Computed values

1. intermetallic Mo3Al (Pm-3n), freestanding 0.46 nm thick membrane with (111) surface orientation, made, 7 atomic layers, both faces Al-terminated, 300 K, current along [1-21]: r²SCAN (remark: not checked against measurements) ballistic conductance per width 2.38 G₀/nm, ballistic conductance per cross-sectional area 0.398 ×10¹⁵ S/m², ratio to the bulk's ballistic conductance per area 0.765, ratio to the bulk's conductivity (at the same constant relaxation time) 0.314
2. free-standing HfO2 slab (parent phase: monoclinic P21/c, orientation: (-101), cation layers: 8), at +1.5% biaxial strain, bare: one-shot HSE06 on r2SCAN+rVV10 orbitals and geometries (remark: not checked against measurements; the k-mesh can miss a band edge) electron affinity (from the bulk band edge, mean of both faces) 1.51 eV
3. thermal ALD of Rh on Rh(111) using sequential pulses of Rh(Me-amd)(CO)2, O2 and H2, doses: 10 Pa for 2 s then 100 Pa for 10 s then 100 Pa for 10 s, with 5 s purges, Me-amd: N,N'-dimethylacetamidinate: a mean-field microkinetic model on r2SCAN+rVV10//rev-vdW-DF2 (worse than guessing on published processes) (remark: this model missed its lab check; depends on steps whose barriers are unknown; the model has no sink for the precursor's carbon, so any that stays limits growth; the slab's lower magnetic state isn't used; no growth of Rh, with solid C favoured; that may be false, as this functional puts deposition too far uphill; not yet steady) net Rh growth per cycle (100 °C) 0.017 atoms/nm²
4. gaseous MoBr2(CO)4, name: dibromotetracarbonylmolybdenum: ωB97X-D3(BJ) zero-point energy 0.927 eV
5. formation of CHCC* and H* from adsorbed CHCHC on (010)-oriented ScSi with Sc/Si surface termination (Miller indices for c < a < b): r2SCAN+rVV10//rev-vdW-DF2 (remark: the same calculation in rev-vdW-DF2 missed its lab check) activation barrier from the adsorbed reactant 1.72 eV
6. substitutional Ru on Si sites at the (011) twin boundary in C54 TiSi2, 0.88 solute atoms per nm², with a the shortest axis and c the longest: r2SCAN + Landauer transport (remark: this method missed its lab check on pure metals' clean boundaries; may not be converged) specific resistance added to the clean boundary's 0.325 fΩ m², specific resistance 1.15 fΩ m², mean electron reflection probability 41.3 %, Landauer conductance per area 0.3591 ×10¹⁵ S/m²
7. AlSb (F-43m), coherent twin boundary on (111), a rotation twin, with 2×10²⁰ free electrons per cm³: LDA on r2SCAN geometries (remark: not checked against measurements) fault energy 9.6 mJ/m²
8. amorphous InGaZnO4, O atom (bonded to 2 In, 1 Ga and 1 Zn; 3.49 Å from the defect) at interstitial H (charge +1; as a hydroxyl; nearest metals Ga at 2.5 Å, Zn at 2.6 Å, Zn at 2.7 Å, In at 2.7 Å and Zn at 3.1 Å): HSE06 on r2SCAN geometries (remark: such values missed their lab check; a learned potential made the glass) quadrupole coupling C_Q of ¹⁷O 4.46 MHz
9. Ta(NtBu)(NEt2)3 adsorbed on TiN(111), with a full layer of O in the places of the next N, and H on one O in three, coverage 0.62 per nm², intact: r2SCAN+rVV10 (remark: an idealized termination; at best metastable, as a reacted form is lower in r2SCAN+rVV10) deformation energy of the surface 0.21 eV, deformation energy of the adsorbate 0.34 eV, interaction energy of the deformed adsorbate and surface -2.04 eV, nonlocal dispersion term of the adsorption energy -1.05 eV
10. nitrogen vacancy near the Al2O3/GaN(0001) interface, 1.5 Å into the GaN from interface 1, the Ga face, (0001), of GaN against Al2O3, at a site bonded to 4 Ga: TASK (remark: one site in one model; a metastable level in HSE06; the defect moves or rebonds away from this site; includes a wider rearrangement of the stack; not converged with the cell's size; the same calculation in HSE06 missed its lab check) transition level above valence band of GaN (+3/+2) 1.40 eV
11. niobium antimonide Nb3Sb (Pm-3n), r2SCAN structure: HSE06 mean Fermi velocity 4.14 ×10⁵ m/s
12. intermetallic NiAl (Pm-3m), silver impurity atoms dissolved, rich limits set by the pure elements or spontaneous vacancies, ignoring other compounds: r²SCAN (remark: this method missed its lab check; this route is in doubt) equilibrium activation energy of diffusion by Ni vacancies, from its most stable site (Ni-rich) 4.99 eV, equilibrium activation energy of diffusion by Ni vacancies, from its most stable site (Al-rich) 2.71 eV
13. In-Ga-Zn oxide (amorphous, 1:3:2 metal atomic ratio), O atom (neighbours Zn at 1.90 Å (which has 4 O), Ga at 1.91 Å (4 O), Ga at 1.93 Å (4 O); 1.77 Å from the defect) at an O vacancy (charge +1; the missing O was bonded to 2 Ga and 1 Zn; nearest metals Ga at 1.7 Å, Ga at 1.7 Å, Zn at 2.6 Å, Ga at 3.3 Å and Zn at 3.5 Å): r²SCAN (remark: not checked against measurements; a learned potential made the glass; this form is never the stable one in HSE06) isotropic ¹⁷O hyperfine coupling -88.0 MHz, principal ¹⁷O hyperfine value (smallest in size) -77.0 MHz, principal ¹⁷O hyperfine value (middle in size) -78.0 MHz, principal ¹⁷O hyperfine value (largest in size) -110 MHz
14. La-doped m-Hf0.5Zr0.5O2 (space group P21/c), 6.25 cat.% La, with 1.56% compensating and 3.12% uncompensated vacancies on the O sites, stress-free, one quasi-random Hf15Zr15La2O61 cell: LDA (remark: not checked against measurements) shortest edge of the pseudocubic cell 5.071 Å, middle edge of the pseudocubic cell 5.196 Å, longest edge of the pseudocubic cell 5.217 Å
15. bimolecular oxidative-addition reaction between MoCl4(g) and Si2H6(g) producing Mo(SiH3)2Cl4(g): PBE0-D3(BJ) on a saddle from the learned potential OrbMol-v2 (remark: not checked against measurements; DFT didn't confirm this saddle) transition-state electronic energy relative to the separated reactants (singlet path, step 2 of 2) 97.7 kJ/mol
16. gas-phase reaction La(NEtMe)3 → LaH(NEtMe)2 + MeN=CHMe: CCSD(T)//PBE0-D3(BJ) (remark: not checked against measurements; the saddle lies below the separated products) activation enthalpy at 298 K (one step) 87.7 kJ/mol
17. amorphous WO3 with 4.1 OH/nm² (model of the native oxide on W), inhibitor layer of butylphosphonic acid (bound by BuPO3H2 + OH* → PC4H10O3* + H2O), 1.46 nm² cell: optB88-vdW//r2SCAN+rVV10 (remark: r2SCAN+rVV10 missed its lab check on layers' densities and losses; one more molecule would fit; one patch of a glass that a learned potential made) saturation coverage (until sites run out or further molecules gain over 0.6 eV less than the first) 1.4 molecules per nm²
18. gaseous SiBr4, name: silicon tetrabromide: ωB97M-V//ωB97X-D3(BJ) (remark: not checked against measurements) vertical electron affinity 0.01 eV, adiabatic electron affinity 1.19 eV, anion vertical detachment energy 2.90 eV
19. dissociation of adsorbed Ta(HCl)(NH2)Cl2 to adsorbed Ta(NH2)Cl2 and HCl on N-terminated ε-TaN(10-11): RPBE//rev-vdW-DF2 (remark: a reactant or product has no intact minimum) activation barrier from the adsorbed reactant 0.10 eV
20. the gas-phase reaction ZrCl2(OH)2 → ZrCl(OH)2 + Cl: CCSD(T)//PBE0-D3(BJ) (remark: not checked against measurements) bond dissociation enthalpy at 298 K 483.5 kJ/mol
21. bare Pt(111), one impact of a neutral 6.8 eV Xe atom, incident at 45° from the normal, on a line that passes 0.70 Å from Pt at the top and 1.57 Å from Pt at the top, slab at 0 K, depths below the host's highest atom, negative above it: r2SCAN molecular dynamics (remark: one trajectory, not a mean) gain in potential energy (at 1.3 fs) -0.07 eV, gain in potential energy (at 24 fs) -0.11 eV, gain in potential energy (at 44.4 fs) -0.11 eV, gain in potential energy (at 64.9 fs) 0.02 eV, gain in potential energy (at 85.8 fs) 0.57 eV, gain in potential energy (at 108.1 fs) 1.74 eV
22. amorphous In-Ga-Zn oxide (In:Ga:Zn = 5:1:3), In atom (bonded to 4 O and 1 H; to 6 O without the defect; 1.74 Å from the defect) at interstitial H (charge -1; as H on metal; nearest metals Zn at 1.7 Å, In at 1.7 Å, Zn at 2.5 Å, In at 3.1 Å and In at 3.3 Å): r²SCAN (remark: not checked against measurements; a learned potential made the glass; usually not the lowest form at this charge; without the cell's charged background, about 0.2 eV higher per unit of positive charge; with the core hole its sign may differ) initial-state In 1s binding-energy shift (relative to its element's mean in the defect-free film) 0.00 eV, initial-state In 1s binding-energy shift (relative to the same atom without the defect) -0.35 eV
23. wurtzite GaN (P63mc), F on N's site next to interstitial F, charge +1, atom: Ga with 3 N at 1.90 to 1.91 Å and 1 F at 1.93 Å, 1.9 Å from the defect: HSE06 ΔSCF on r2SCAN geometries (remark: such values missed their lab check, which had only other elements) core-level Ga 2p binding-energy shift (relative to the perfect crystal) 1.05 eV
24. a-SiO2 slab with 4.1 surface OH per nm², reaction O-[C3H9Si]* + AlCl3 → O-AlCl2* + [C3H9Si]Cl at a full inhibitor layer of (dimethylamino)trimethylsilane (bound by SiMe3(NMe2) + H* → SiC3H9* + C2H7N; 2.8 per nm²), 1.45 nm² cell: ωB97M-V//r2SCAN+rVV10 (remark: not checked against measurements; one patch of a glass that a learned potential made; the slab has a lower form) transition-state energy (relative to the separated reactants) 0.12 eV, activation barrier (from the adsorbed state) 0.98 eV, reaction energy (from the separated reactants to the adsorbed products) -0.52 eV, reaction energy (from the separated reactants to the separated products) -0.12 eV